According to PBE, the (001) surface of orthorhombic MoWNb [Cmcm, no. 63] (9.1 Å thick film) has a N(E) within ~0.2 eV of EF of 0.808 states/eV per atom.
According to r2SCAN, a neutral oxygen interstitial (O(i)) in cubic perovskite SrSiO3 (supercell size: 40 atoms) has a displacement d_max of the most displaced host atom of 0.687 angstrom.
At the r2SCAN+rVV10 level, the (11-20) surface of trigonal AlGa2N3 [P3m1, no. 156] (4.8 Å thick film) shows a VBM depth below vacuum of 5.7 eV.
At the PET-MAD-S 1.6 (machine-learned potential) level, monoclinic InSc4N5 [C2/m, no. 12] shows a volume per atom of 12 Å³/atom.